1. reaction Ir(acac) + SiH$_2$Cl$_2$ → Ir(SiH$_2$Cl)(acac)Cl in the gas phase, acac: acetylacetonate: ωB97X-D3(BJ) (remark: a species has a lower, rearranged form; an atom bridges the metal and another atom in the product) zero-point contribution to the reaction enthalpy 2.3 kJ/mol